Calculated properties

At the PBEsol level, a single Sb adatom at a B step (with a triangular microfacet) of Ru(0001) (remark: the same calculation in r2SCAN+rVV10 missed its lab check on barriers) shows a hopping barrier on the upper terrace of 0.231 eV, a hopping barrier along the step's foot of 0.525 eV, a barrier for descending the step by a hop, from its upper edge of 0.690 eV, a Ehrlich-Schwoebel barrier by a hop (descent saddle less terrace saddle) of 0.533 eV, a barrier for descending the step by exchange, from its upper edge of 0.995 eV and a Ehrlich-Schwoebel barrier by exchange (descent saddle less terrace saddle) of 0.838 eV.
According to r²SCAN, a Ga atom (bonded to 5 O; 3.05 Å from the defect) at interstitial H (charge +1; as a hydroxyl; nearest metals Ga at 2.4 Å, In at 2.6 Å, Ga at 2.7 Å, Ga at 3.1 Å and Ga at 3.2 Å) in amorphous mixed oxide of indium, gallium and zinc in the atomic proportions 3:2:1 (remark: such values missed their lab check; a learned potential made the glass; includes a lasting rearrangement of the glass; the sign means little, as η is near 1) has a quadrupole coupling C_Q of ⁷¹Ga of -16.2 MHz and a field-gradient asymmetry η of 0.98.
According to ωB97M-V/SMD//B3LYP-D4, TS2 for Zr–O bond cleavage in Zr(OH)₃-OZr(OH)₃ (ZrO₂ cluster model) by aqueous HF₂⁻ (1 further explicit water, etchant at 1 mol/L, a path on which the metal first binds the new group; at this point: Zr-F forms) has a Zr-O Wiberg bond order (bond to the leaving group) of 0.84, an intrinsic atomic orbital charge on the central Zr of 1.78 e, an intrinsic atomic orbital charge on the leaving O of -0.85 e and a Zr-F Wiberg bond order (forming bond) of 0.06.
According to HSE06, Sc_In in Al₃InP₄ (P4̄3m) (an ordered alloy, with the pure elements as reservoirs) (remark: a hybrid suits this metal reservoir poorly; not checked against measurements) has a formation energy with Fermi level in mid gap of -1.22 eV, a most stable charge with Fermi level in mid gap of 0.00 e and a formation energy with Fermi level at valence band top (charge 0) of -1.22 eV.
At the r²SCAN level, Al:Hf₀.₂₅Zr₀.₇₅O₂ in the antipolar Pbca phase, 6.25 cation% Al, with compensating V_O on 1.56% of O sites (stress-free, one quasi-random Zr23Hf7Al2O63 cell) (remark: not checked against measurements) shows a calculated band gap (counting any defect levels) of 4.2 eV.
According to HSE06, Va_Y in cubic O₃Y₂ (Ia3̄) (on the Y site with 6 O neighbours at a mean 2.28 Å, net spin 2 μB at charge +1 and 1 μB at charge 0) has a transition level above valence band (+1/0) of 0.90 eV and a transition level below conduction band (+1/0) of 4.75 eV.
At the DD-PBE0 on HSE06 geometries level, Os_Si in quartz (O₂Si) (P3₂21) (charge -1, spin 3/2, about C2 symmetry, nucleus: O with 2 Si at 1.61 Å, 4.44 Å from the atom with the most spin, mean of 2 alike) shows an isotropic ¹⁷O hyperfine coupling a of -0.22 MHz, an axial ¹⁷O hyperfine coupling b (A∥ = a + 2b) of -0.15 MHz, a quadrupole coupling eQVzz/h of ¹⁷O of -5.58 MHz and a net spin on the atom (in its Voronoi cell) of 0.001 electrons.
According to rev-vdW-DF2, an ordered monolayer of the thiol C6HF5S (R-SH → RS* + ½ H2, R = pentafluorophenyl) on unmodified RuAl (110) surface (2.66 molecules per nm², 1 per cell) (remark: this kind of calculation missed its lab check; r2SCAN+rVV10's magnetism here may be an artefact; such tilts were far too large; a packing with broken molecules is lower, so the layer may not last) has a tilt of the tails from the surface normal of 46 degrees.
According to ωB97M-V/SMD//B3LYP-D4, the aqueous cleavage of the Al-N bond of Al(NH2)2(NH3)-NHAl(NH2)2(NH3) (a cluster model of AlN) by H3PO4 (3 further explicit waters, etchant at 1 mol/L, a path on which the metal first binds the new group) (remark: this method missed its lab check; includes the metal's uptake of water; the metal may hold too few waters; forms with a further bridge, which can be much lower, were left out) has a Gibbs energy of the reactant complex relative to the separated reactants (25 °C) of -340.9 kJ/mol, a Gibbs energy of the first transition state relative to the separated reactants (Al-O forms, 25 °C) of -323.2 kJ/mol, a Gibbs energy of the intermediate relative to the separated reactants (with the bond whole and a new group other than water on the metal, 25 °C) of -383.5 kJ/mol, a Gibbs energy of the second transition state relative to the separated reactants (Al-N breaks, 25 °C) of -324.7 kJ/mol and a Gibbs energy of the product complex relative to the separated reactants (25 °C) of -428.8 kJ/mol.
At the HSE06 level, O vacancy near the amorphous La₂O₃/amorphous HfO₂ interface (0.5 Å into the amorphous HfO2 from interface 1, at a site bonded to 2 Hf + 2 La) (remark: one site in one model; this method missed its lab check; includes rebonding) shows a vertical level above valence band of amorphous La2O3 (charge +1 to 0) of 4.60 eV, a relaxation energy after the vertical transition (charge +1 to 0) of 0.98 eV, a vertical level above valence band of amorphous La2O3 (charge 0 to +1) of 2.51 eV, a relaxation energy after the vertical transition (charge 0 to +1) of 1.11 eV and a mass-weighted displacement ΔQ between the charge states (+1/0) of 8.1 amu^½ Å.
According to r2SCAN+rVV10, the reaction Sb(CH3)3(g) → Sb(CH3)2* + CH3* (dissociative adsorption; Sb(CH3)2 goes to the Sb atom and CH3 to the Al atom) at two bonded surface atoms (bare Al and bare Sb) on bare AlSb(110) surface (1.61 nm² cell) (remark: this method missed its lab check on barriers; a higher saddle may lie on the way) has an activation barrier (from the adsorbed state) of 1.72 eV, a transition-state energy (relative to the separated reactants) of 0.51 eV and a reverse barrier of 2.18 eV.
At the PBEsol on HSE06 geometries level, the (Nb_Sn + Va_Sn) complex in rutile O₂Sn (P4₂/mnm) (charge -2, spin 1/2, about C1 symmetry, nucleus: Nb with 6 O at 1.80 to 2.17 Å, part of the defect, 5.02 Å from the atom with the most spin) shows a net spin on the atom (in its Voronoi cell) of 0.000 electrons.
At the RPBE ΔSCF on r2SCAN+rVV10 geometries level, an O atom (in C9H21O3Ti; bonded to C and Ti, and to Mo of the surface) of reacted Ti(OiPr)4 (split into C9H21O3Ti (on Mo and O) and C3H7O (on Mo)) on O-covered Mo(110) (0.50 ML, threefold sites, 2×1) (coverage 0.55 per nm²) (remark: not checked against measurements; other products may be lower) shows a core-level O 1s binding-energy shift (relative to O bonded to C and Ti in gaseous Ti(OiPr)4, after adding the adsorbate-free surface's work function) of -0.10 eV.
At the PBEsol level, a single Mo adatom on one layer of pseudomorphic Ru on Pt(111) (remark: the same calculation in r2SCAN+rVV10 missed its lab check on metal adatoms; the added element's arrangement is assumed) shows an adsorption energy from the free atom (negative if bound) of -7.032 eV.
According to HSE06, Al on Hf's site next to Ta on Hf's site in HfZrO4 (Pc) (polar orthorhombic phase, Hf and Zr in alternate (001) planes, charge -1, spin 1/2, about C1 symmetry, nucleus: Ta with 7 O at 1.97 to 2.34 Å, part of the defect and with the most spin) (remark: transition-metal guests' couplings missed their lab check; the orbital term is left out, and may be large; the isotropic part lacks core polarization; in a test radical the isotropic part was over 25% off the all-electron value) has an axial ¹⁸¹Ta hyperfine coupling b (A∥ = a + 2b) of -75.8 MHz.
According to LAK on r2SCAN geometries, an H atom (neighbours Ga at 1.56 Å (which has 4 O); nearest O at 2.52 and 2.63 Å) at an O vacancy with one H 3.0 Å away (charge -1; as H on metal; the missing O was bonded to 3 Ga; the metals nearest to the vacant site are Ga at 1.0 Å, Ga at 1.8 Å, Ga at 2.5 Å, Ga at 3.0 Å and Ga at 3.2 Å) in a-Ga₂O₃ (remark: such values missed their lab check, which had only other elements; a learned potential made the glass; metals trap two of the electrons; includes a lasting rearrangement of the glass) has a quadrupole coupling C_Q of ²H of 0.075 MHz and a field-gradient asymmetry η of 0.09.
At the binary-encounter-Bethe (BEB) theory on G0W0 levels//ωB97X-D3(BJ) level, gaseous B(CF3)3 (name: tris(trifluoromethyl)borane) (remark: not checked against measurements) shows a total electron-impact ionization cross section at 15 eV of 0.0757 Å², a total electron-impact ionization cross section at 20 eV of 1.50 Å², a total electron-impact ionization cross section at 30 eV of 6.16 Å², a total electron-impact ionization cross section at 50 eV of 11.9 Å², a total electron-impact ionization cross section at 70 eV of 14.4 Å² and a total electron-impact ionization cross section at 100 eV of 15.8 Å².
According to RPBE, Ta occupying Cu sites at the (211) twin boundary of θ-CuAl₂ (one solute atom per 0.74 nm²) (remark: not checked against measurements; a lower, rearranged form isn't counted; may depend strongly on the coverage) has a Rice-Wang change in the work of separation per solute atom (negative if embrittling) (solute at its most stable site on either fracture surface) of -0.02 eV.
According to RPBE//rev-vdW-DF2, the reaction Sc(Me-amd)Cp2* → Sc(CH3NC(CH3)NCH2)Cp2* + H* on Al/Sc-terminated Al3Sc(111) precovered with 2.5 CH3CH(CH2)CH3 per nm² (2.03 nm² cell, Me-amd: N,N'-dimethylacetamidinate) has an energy of the transition state less that on the clean surface, both relative to the gas of 0.77 eV.
According to B3LYP-D4/C-PCM, the third TS of the aqueous MoO₂(OH)-OMoO₂OH + H₂SO₄ reaction (Mo-O bond-breaking pathway, cluster model of MoO₃) (3 further explicit waters, etchant at 1 mol/L, its parts already together, a path on which the metal first binds the new group; at this point: Mo-O breaks) has a Mo-O distance (bond to the leaving group) of 2.930 Å and a magnitude of the imaginary frequency of 35 cm-1.
According to r²SCAN, an O atom (bonded to 4 In; 3.80 Å from the defect) at an O vacancy (charge 0; the missing O was bonded to 4 In; nearest metals In at 1.7 Å, In at 2.2 Å, In at 2.4 Å, In at 2.8 Å and In at 3.3 Å) in amorphous In-Ga-O with In:Ga = 3:1 (remark: such values missed their lab check; a learned potential made the glass; it may ionize in a larger cell) has a quadrupole coupling C_Q of ¹⁷O of -2.67 MHz and a field-gradient asymmetry η of 0.69.
At the r²SCAN level, Ru-site W at the commensurate RuAl(110)/TiN(111) heterointerface, N-terminated on the TiN side (one solute atom per 1.64 nm², matched at 13:21 surface cells, rotated by 11.3°, TiN strained by 1.7% and -1.2%) (remark: this method missed its lab check; an idealized interface, with no sites tried inside the TiN; the host has moments that may be an artifact) shows a Rice-Wang change in the work of separation per solute atom (negative if embrittling) (solute on the TiN fracture surface) of -0.07 eV and a change in the work of separation per area (solute on the TiN fracture surface) of -0.01 J/m².
At the r²SCAN level, a substrate-free layer, 5.01 nm thick, parallel to the (100) plane of Ir (Fm3̄m) (26 atomic layers, 300 K, current along [011], by projection on atomic spheres) shows a share of the ballistic conductance (layer 1 from the top) of 4.7 %, a share of the ballistic conductance (layer 2 from the top) of 3.8 %, a share of the ballistic conductance (layer 3 from the top) of 3.5 %, a share of the ballistic conductance (layer 4 from the top) of 3.7 %, a share of the ballistic conductance (layer 5 from the top) of 3.6 % and a share of the ballistic conductance (layer 6 from the top) of 3.6 %.
At the r²SCAN level, a single Rh interstitial in a-C:H with 36% H content (mean over cells' lowest sites) (remark: not checked against measurements; the glass is a bond-switching model) shows a transition level above valence band (+1/0) of 0.00 eV and a transition level above valence band (0/-1) of 1.92 eV.